First-principles data

With HSE06 on r²SCAN geometries, we obtain for an extra Ti atom in amorphous Ga2O3 (Fermi level at mid-gap) (remark: not checked against measurements; a learned potential made the glass) a q of the most stable charge state of 4 e.
Calculations on interstitial fluorine at the 30° Shockley partial with an silicon core in SiC (carborundum) (F-43m, cubic) (Burgers vector 1/6⟨112⟩, line along ⟨110⟩, glide plane (111), core structure: glide set, with its core atoms paired along the line, one defect per 12.3 Å of line) with HSE06 on r²SCAN geometries (remark: not checked against measurements) yield a ground-state charge of the core-segregated defect with E<sub>F</sub> at the middle of the band gap of 1 e, a most stable charge state in the bulk with the Fermi level at mid-gap of 1 e and a (+1/-1) transition level above the bulk valence band maximum for the defect in bulk material of 1.15 eV.